When N_O (site 4 of 5) in triclinic LiHFeAsO5 (#2) (site fraction 1/20) is calculated with PBEsol (remark: not the ground state; doubtful: the cells may be in different spin or electronic states, so their differences needn't come from the stated change), the total magnetic moment per cell is 17 μB.

We ran r2SCAN on In_As⁰ (site 1 of 3) in monoclinic In5AlAs3Sb3 (#6) (24-atom simulation cell) (remark: doubtful) and found that its total magnetic moment per cell is 0.158 μB and its maximum atom-resolved spin moment is 0.021 μB.

We ran r2SCAN on Vac_Na⁰ in trigonal NaFeAlH6 (#149) (72-atom simulation cell) and found that its total magnetic moment per cell is 1 μB and its maximum atom-resolved spin moment is 0.145 μB.

We ran PBEsol on Bi_Si in chalcopyrite zinc silicon phosphide (#122) (site fraction 1/8) (remark: doubtful) and found that its total magnetic moment per cell is 0.075 μB and its maximum atom-resolved spin moment is 0.006 μB.

We ran BEEF-vdW on Ir substituting for W in triclinic CuWO4 (P-1) (1 in 4) (remark: not the ground state; doubtful: the moment doesn't fit the electron count, so bands are partly filled on this k-mesh) and found that its total magnetic moment per cell is 2.58 μB and its maximum atom-resolved spin moment is 0.581 μB.

When P substituting for Te in Na3TeH (P63/mmc) (1 in 6) is calculated with r2SCAN, the total magnetic moment per cell is 1 μB and the maximum atom-resolved spin moment is 0.317 μB.

When P_Se (site 2 of 3) in hexagonal La3MnGaSe7 (#173) (site fraction 1/28) is calculated with PBEsol (remark: not the ground state), the total magnetic moment per cell is 19 μB and the maximum atom-resolved spin moment is 4.160 μB.

We ran rVV10 on Ir substituting for Nb in monoclinic AlNbO4 (C2/m) (25% Ir) and found that its total magnetic moment per cell is 2.001 μB and its maximum atom-resolved spin moment is 1.032 μB.

We ran rev-vdW-DF2 on Ti_Cu⁰ in cubic TiRhCuSn (#216) (32-atom simulation cell) (remark: doubtful: the moment doesn't fit the electron count, so bands are partly filled on this k-mesh) and found that its total magnetic moment per cell is 2.187 μB and its maximum atom-resolved spin moment is 0.958 μB.

When Rh_Mg in chalcopyrite magnesium silicon arsenide (#122) (site fraction 1/16) is calculated with r2SCAN, the total magnetic moment per cell is 1 μB and the maximum atom-resolved spin moment is 0.452 μB.

When Ga substituting for Si in Zn2SiO4-V (Imma) (1 in 4) is calculated with PBEsol+D3(BJ) (remark: doubtful), the total magnetic moment per cell is 0.498 μB and the maximum atom-resolved spin moment is 0.084 μB.

When Ge substituting for Bi (3-fold site) in HP-Bi2O3 (P31c) (1 in 16) is calculated with r2SCAN+D3(BJ), the total magnetic moment per cell is 1 μB and the maximum atom-resolved spin moment is 0.138 μB.

When C_S in tetragonal CZTS (Cu2ZnSnS4) (#82) (site fraction 1/16) is calculated with r2SCAN (remark: doubtful), the total magnetic moment per cell is 0.148 μB and the maximum atom-resolved spin moment is 0.062 μB.

We ran PBEsol on Vac_N⁰ (site 1 of 2) in monoclinic CsKNiC4N4 (#15) (44-atom simulation cell) and found that its total magnetic moment per cell is 1 μB and its maximum atom-resolved spin moment is 0.200 μB.

We ran LDA on Pb_In (5-fold site) in rhombohedral Mg3In2O6 (#160) (site fraction 1/6) (remark: doubtful: the cells may differ in a second way, such as a distortion that only some of them made, so their differences needn't come from the stated change) and found that its total magnetic moment per cell is 0.124 μB and its maximum atom-resolved spin moment is 0.053 μB.

We ran r2SCAN on N_O (site 1 of 3) in monoclinic strontium metaniobate (SrNb2O6) (#12) (site fraction 1/18) and found that its total magnetic moment per cell is 1 μB and its maximum atom-resolved spin moment is 0.532 μB.

When Vac_As⁰ (next to 3 Al and 1 Ga) in monoclinic Ga3Al2P2As3 (#8) (30-atom simulation cell) is calculated with LDA (remark: doubtful), the total magnetic moment per cell is 0.000 μB and the maximum atom-resolved spin moment is 0.000 μB.

When Vac_O⁰ (4-fold site) in orthorhombic MgCoCuO4 (#74) (28-atom simulation cell) is calculated with r2SCAN, the total magnetic moment per cell is 8 μB and the maximum atom-resolved spin moment is 1.513 μB.

When Co substituting for Ga in GaS (R-3m) (1 in 14) is calculated with r2SCAN+D3(BJ), the total magnetic moment per cell is 2 μB and the maximum atom-resolved spin moment is 1.968 μB.

We ran vdW-DF2 on Cd_Ag (site 2 of 2) in monoclinic Sc3PdAg3O8 (#12) (site fraction 1/6) and found that its total magnetic moment per cell is 0.941 μB and its maximum atom-resolved spin moment is 0.250 μB.

We ran HSE06 on Zn_Al (site 1 of 3) in rhombohedral ordered Ga0.4Al0.6N (#160) (site fraction 1/21) (remark: doubtful) and found that its total magnetic moment per cell is 0.000 μB and its maximum atom-resolved spin moment is 0.041 μB.

We ran r2SCAN on a neutral Ca vacancy in CaSiN2 (I-42d) (64-atom cell) and found that its total magnetic moment per cell is 2 μB and its maximum atom-resolved spin moment is 0.150 μB.

We ran r2SCAN on Se_Sb⁰ in beta-KP2SbSe6 (#4) (40-atom simulation cell) and found that its total magnetic moment per cell is 1 μB and its maximum atom-resolved spin moment is 0.235 μB.

When Hf_V (site 1 of 2) in monoclinic indium vanadate (#12) (site fraction 1/4) is calculated with r2SCAN (remark: doubtful: it relaxed to a cell whose proportions differ from the given one's by over 8%), the total magnetic moment per cell is 1 μB and the maximum atom-resolved spin moment is 0.460 μB.